Task: estimate the r2SCAN+rVV10 result for one triplet O2 molecule in hydrogenated amorphous silicon carbonitride (SiCN:H) with 39% H (modelled as Si36N22C28H54) (at one cell's lowest site, centred 2.89 Å from the nearest atom of the undisturbed glass, closest contact O to H 2.73 Å) (remark: not checked against measurements; the glass is a bond-switching model; the search can miss sites where the gas takes an electron or reacts).
Answer: gas insertion energy E_ins (w.r.t. the free gas, negative for binding) -0.29 eV and vibrational zero-point contribution to the solution energy E_sol 0.01 eV

Task: estimate the HSE06 on r2SCAN geometries result for aluminum interstitial in amorphous La₂O₃ (charge +3, Fermi level at mid-gap, mean over cells' lowest sites) (remark: not checked against measurements; a learned potential made the glass; the glass settled further in some cells).
Answer: E_sol (ref. free Al atom) -9.15 eV

Task: estimate the HSE06 on r2SCAN geometries result for lithium interstitial in amorphous Al₂SiO₅ (charge +1, Fermi level at mid-gap, mean over cells' lowest sites) (remark: not checked against measurements; a learned potential made the glass).
Answer: E_sol (ref. free Li atom) -4.27 eV

Task: estimate the DFT-r2SCAN result for Co on N's site in Ti2CN (space group I41/amd) (an ordered alloy) (remark: not checked against measurements).
Answer: solution energy of Co relative to bulk Co and N₂ 6.61 eV

Task: estimate the HSE06 on r2SCAN geometries result for low-density amorphous SiO₂ with a single In interstitial (charge 0, mean over cells' lowest sites) (remark: not checked against measurements; the glass is a bond-switching model).
Answer: E_sol (ref. free In atom) -0.07 eV

Q: What does DFT-r2SCAN give for O trapped at a vacancy of Al in TiAl (space group P4/mmm) (O next to 1 Al and 4 Ti, one Ti atom moved from its own site to a site of Al, including the vacancy's formation, O taken from H2O with release of H2, removed Al referred to the pure element) (remark: not checked against measurements; run without spin, though r2SCAN would give the crystal moments)?
A: The heat of solution without zero-point correction is 0.43 eV and the E_sol (with ZPE) is 0.20 eV.

Q: What does RPBE on r2SCAN geometries give for a Co substitutional on Al in Al1 Ni1 (space group Pm3̄m, #221) (rich limits set by the pure elements or spontaneous vacancies, ignoring other compounds) (remark: not checked against measurements)?
A: The Co impurity formation energy in the Ni-rich limit, referenced to bulk Co is 0.41 eV and the Co impurity formation energy in the Al-rich limit, referenced to bulk Co is 1.45 eV.

Q: What does DFT-r2SCAN give for C at a vacancy trap on the Ta sublattice of N1 Ta1 (space group P6̄m2, #187) (C next to 1 N, host N displaced off the lattice sites, including the vacancy's formation, C taken from diamond, removed Ta referred to the pure element) (remark: not checked against measurements)?
A: The heat of solution without zero-point correction is 6.67 eV.